Within rev-vdW-DF2//r2SCAN+rVV10, the reaction O-H* + butanal → O-(butanal·H)* on non-crystalline Al2O3 with 7.2 surface OH groups per square nanometer (in-plane cell area 1.11 nm²) (remark: r2SCAN+rVV10 missed its lab check on barriers; includes a surface proton's move; one patch of a glass that a learned potential made; other bonds change too; the slab has a lower form) is found to have an activation barrier from the adsorbed state of 0.97 eV.